DFT results

1. YTbK₂Se₄ [P2/m]: r2SCAN+rVV10 average atomic basin volume of potassium from Bader analysis 21.2 Å^3, average atomic basin volume of terbium from Bader analysis 17.0 Å^3, average atomic basin volume of yttrium from Bader analysis 15.3 Å^3, average atomic basin volume of selenium from Bader analysis 38.5 Å^3
2. K₂CN₂ [C2/m]: DFT (r2SCAN) average atomic basin volume of potassium from Bader analysis 20.2 Å^3, average atomic basin volume of carbon from Bader analysis 7.0 Å^3, average atomic basin volume of nitrogen from Bader analysis 21.0 Å^3